First-principles data

Within DFT (r2SCAN), LaTaO6Te [P-1, triclinic] is found to have an occupation n_5s per Te atom of 1.4, a band center ε_5s − E_VBM of occupied Te states of -8.04 eV, an occupation n_5p per Te atom of 1.8, a band center ε_5p − E_VBM of occupied Te states of -4.42 eV, an occupation n_2p per O atom of 4.9 and a band center ε_2p − E_VBM of occupied O states of -2.44 eV. SrCuVO5H [P212121, orthorhombic] was studied in DFT (r2SCAN), where its formation energy from the elements equals -2.22 eV atom⁻¹. Within r2SCAN+U, CoZnLa2O6 [R-3, rhombohedral] is found to have an elastic tensor component C11 of 250 GPa, an elastic tensor component C12 of 143 GPa, an elastic tensor component C13 of 120 GPa, an elastic tensor component C33 of 287 GPa, an elastic tensor component C44 of 62.8 GPa and an elastic tensor component C14 of 8.0 GPa. AuRuNb [Cmcm, orthorhombic] was studied in DFT (r2SCAN), where its optical dielectric constant (real part, 633 nm) equals 10 and its imaginary relative permittivity (2nk) at 633 nm equals 40. Within DFT (r2SCAN), BaLa4Au5 [P4/mmm] is found to have a calculated band-gap energy (incl. SOC) of 0.00 eV. GaZn2AsO6 [C2/c, monoclinic] was studied in DFT (r2SCAN), where its average volume per atom equals 10.5 Å³/atom. Within DFT (r2SCAN), double perovskite TiCa2SiO6 is found to have a CBM effective mass of 1.40 mₑ. Within DFT (r2SCAN), NiLaCN [P4/nmm, tetragonal] is found to have an average Bader charge of La of 1.67 e, an average Bader charge of Ni of 0.25 e, an average Bader charge of C of -0.33 e and an average Bader charge of N of -1.59 e. Within DFT (r2SCAN), IrRh2Cr [P4/mmm, tetragonal] is found to have an elastic tensor component C11 of 408 GPa, an elastic tensor component C12 of 173 GPa, an elastic tensor component C13 of 174 GPa, an elastic tensor component C33 of 434 GPa, an elastic tensor component C44 of 203 GPa and an elastic tensor component C66 of 205 GPa. Within r2SCAN+U shifted to the HSE06 gap, CaCo2P4O14 [P1, triclinic] is found to have a principal index of refraction at λ = 589 nm with vibration direction 28° from c of 1.84, a refractive index at 589 nm in a direction 41° from the a axis of 2.02 and a 589 nm refractive index along an indicatrix axis inclined at 29° to b of 2.20. Ga3ZnHf2 [Cmmm, orthorhombic] was studied in DFT (r2SCAN), where its elastic tensor component C11 equals 216 GPa, its elastic tensor component C12 equals 70.7 GPa, its elastic tensor component C13 equals 84.8 GPa, its elastic tensor component C22 equals 197 GPa, its elastic tensor component C23 equals 68.4 GPa and its elastic tensor component C33 equals 191 GPa. RaGa2Br8 [C2/m] was studied in r2SCAN+rVV10 shifted to the HSE06 gap, where its direct absorption edge (α = 1 μm⁻¹) equals 4.43 eV, its calculated absorption onset energy minus bandgap equals 0.19 eV, its direct absorption edge (α = 10 μm⁻¹) equals 4.96 eV, its optical absorption coefficient for vertical transitions at a wavelength of 589 nm equals 0.00 per μm and its maximum theoretical PV efficiency for a 0.5-micrometer-thick absorber (direct absorption only) equals 0.0 %.